Computed values

formula, space group, case, functional, remark, result, measured
orthorhombic Be3P4SeSn2, Cmc21, -, r2SCAN, -, atomic volume 19.5 A^3/atom, -
hexagonal CGe3Hf5, P63/mcm, -, r2SCAN, -, shear modulus 99 GPa; Young's modulus E 245 GPa, -
orthorhombic BeKO9P3, P212121, (001) facet, r2SCAN+rVV10, -, surface energy σ 0.54 J/m^2, -
tetragonal AlGa3Ir4, P4/mmm, -, r2SCAN, -, formation enthalpy -0.58 eV atom⁻¹, -
ZnSb2, Pna21, carriers: electrons, "a thermal average over PBEsol's bands (fitted to HSE06's, with spin-orbit coupling)", -, electron conductivity effective mass (HSE06) 0.393 m_e, -
tetragonal BePtS2, P-4m2, temperature: 300, r2SCAN, -, phonon thermal conductivity along the c axis at 300 K from r2SCAN Boltzmann transport calculations 17.09 W m-1 K-1, -
rhombohedral Nb3O6Sc, R-3c, -, "r2SCANh, of the electrons alone, at long wavelengths", -, birefringence δ 1.149; n 2.977, -
tetragonal AuCs2CuO2, P42/mnm, temperature: 300, Boltzmann equation in r2SCAN+U, -, "average κ_lat (r2SCAN+U, 300 K) 1.08 W m-1 K-1; smallest principal value of the lattice thermal conductivity tensor at 300 K from the Boltzmann transport equation with r²SCAN+U 1.03 W m-1 K-1; κ_lat anisotropy ratio (max/min) at 300 K from BTE calculations using r2SCAN with a Hubbard U correction 1.16; mean relative phonon linewidth at 300 K (BTE, r2SCAN+U) 3.90 %; coherence fraction κC/κL at 300 K (r2SCAN+U, BTE) 15.00 %", -
cubic Be5Ni3, Im-3m, -, r2SCAN, -, density 5.37 g cm⁻³; energy above the lowest-energy combination of other phases 35 meV/atom; cohesive energy 4.46 eV atom⁻¹; N(EF) 0.40 per eV per atom, -
orthorhombic AlO4W, Immm, temperature: 300, r2SCAN, -, "max. principal κL (300 K, BTE, r2SCAN) 31.45 W m-1 K-1; isotopically pure average lattice thermal conductivity at 300 K (r2SCAN, BTE) 23.67 W m-1 K-1; 4-phonon to total scattering rate ratio for heat-carrying modes (phonon BTE, r2SCAN, 300 K) 4.0 %; phonon mean free path at 50% cumulative lattice thermal conductivity at 300 K (BTE, r2SCAN) 52.7 nm; κph,a (300 K, r2SCAN BTE) 13.65 W m-1 K-1; κ_lat,b (300 K, BTE, r2SCAN) 25.43 W m-1 K-1", -
Hf5C4Cl2, P-3m1, -, "r2SCAN, for the best-conducting or the mean polarisation", above a zero of ε1 at 1.54 eV that is too damped to count, lowest plasmon energy (best-conducting or mean polarization) 21.46 eV, -
half-Heusler YNiBi, F-43m, -, r2SCAN, -, density 8.83 g cm⁻³; energy above the lowest-energy combination of other phases -3 meV/atom; cohesive energy 4.44 eV atom⁻¹, -
orthorhombic BC5Y, Amm2, -, r2SCAN, -, density 3.85 g cm⁻³; energy above the lowest-energy combination of other phases 88 meV/atom; cohesive energy 7.10 eV atom⁻¹; N(EF) 0.09 per eV per atom, -
rhombohedral Cs4Ga12HgP4Sb6, R-3, -, r2SCAN, -, K0 48 GPa, -
monoclinic Be2Ge3O8, C2/m, -, r2SCAN, -, formation enthalpy -2.15 eV atom⁻¹, -
LiMnSe2, P-3m1, -, r2SCAN, -, calculated Eg 0.00 eV, -
trigonal Dy2Ge6Se9, P-31m, -, r2SCAN+rVV10, 4f moments left out, total magnetic moment per atom 0.00 μB per atom, -
MoN, P-6m2, -, r2SCAN, -, density 9.14 g cm⁻³; energy above the lowest-energy combination of other phases 48 meV/atom; cohesive energy 5.71 eV atom⁻¹; N(EF) 0.39 per eV per atom, MoN (hexagonal): density 9.2 g/cm³ (298 K)
cubic antiperovskite Sr3SiO, Pm-3m, (110) surface, r2SCAN+rVV10, -, E_vac − EF 1.91 eV, -
half-Heusler GeHfPt, F-43m, -, r2SCAN, -, shear modulus 68 GPa; Young's modulus E 179 GPa, -
trigonal Bi6Te5Zr, P-3m1, -, r2SCAN+rVV10, -, atomic volume 34.4 A^3/atom, -
monoclinic Al3O8PbSiTl, Pc, temperature: 300, "Boltzmann equation in PET-MAD, on a structure that the potential relaxed and DFT didn't", -, "relative weight of the Wigner coherence term in κ_lat at 300 K (BTE with an ML interatomic potential) 49.87 %; four-phonon scattering fraction for heat-carrying phonons at 300 K (BTE, MLIP) 20.3 %; cutoff MFP giving half of the total lattice thermal conductivity at 300 K by the BTE with a machine-learned force field 1.1 nm; lattice contribution to the a-axis thermal conductivity at 300 K (MLFF + BTE) 1.40 W m-1 K-1; lattice thermal conductivity along the b axis at 300 K from the Boltzmann transport equation with a machine-learning potential 1.35 W m-1 K-1; lattice thermal conductivity along [001] at 300 K obtained by solving the BTE with MLIP force constants 1.15 W m-1 K-1", -
triclinic H4KO5Sb, P-1, -, r2SCAN, -, total magnetic moment per atom 0.00 μB per atom, -
monoclinic BaBiCdMgSb, P2/m, -, r2SCAN, -, formation enthalpy -0.76 eV atom⁻¹, -
cubic AlO6Sr2W, Fm-3m, -, r2SCAN+rVV10, -, highest magnetic moment on any atom 0.45 μ_B; magnetization 0.10 T; magnitude of the spin polarization at the Fermi level 100 %; E(lowest non-FM order) − E(FM) 31 meV per magnetic atom, -
orthorhombic Ge2Ir, Cmce, -, "r2SCAN+rVV10, from the Fermi surface", -, mean free-carrier plasma frequency ωpl 5.06 eV, -
orthorhombic lanthanum(III) tungstate, Pbcn, -, r2SCAN0, -, ε∞ 2.43; lowest optical phonon frequency at Γ 26 cm-1; highest zone-centre vibrational frequency including the LO shift 1042 cm-1, -
hexagonal C4MoTi3, P63/mmc, -, r2SCAN, -, shear modulus 212 GPa; Young's modulus E 511 GPa, -
BiThNSe2, P4/nmm, "temperature: 600, bands: hse06, carriers: holes, doping: 19", phonons at Γ and the response to a field (r2SCAN+rVV10), -, effective polar optical phonon energy 21 meV, -
orthorhombic iron(III) oxide bromide, Pmmn, -, r2SCAN+U, -, K0 31 GPa, -
Ca2YCu, Cmcm, -, "r2SCAN, from the Fermi surface", -, mean free-carrier plasma frequency ωpl 3.18 eV, -
rhombohedral BaCuNd3Te4, R3m, -, r2SCAN, 4f levels left out, calculated Eg 0.00 eV, -